DFT results

low-density a-InGaZnO4 (ρ = 5.53 g/cm³), In atom (with a share of the trapped electrons; neighbours O at 2.18, 2.23, 2.28 and 2.38 Å; nearest metal Zn at 2.57 Å; 1.72 Å from the defect) at an O vacancy holding one H (charge -1; as H on metal; the missing O was bonded to 3 In and 1 Zn; nearest metals In at 1.7 Å, Zn at 2.0 Å, In at 2.5 Å, In at 2.7 Å and In at 2.8 Å) | HSE06 on r2SCAN geometries (remark: such values missed their lab check, which had only other elements; a learned potential made the glass; it may ionize in a larger cell; metals trap two of the electrons, and in HSE06 such forms are almost never as stable as charge +1) | quadrupole coupling constant C_Q of ¹¹⁵In: -282 MHz | EFG asymmetry parameter η: 0.27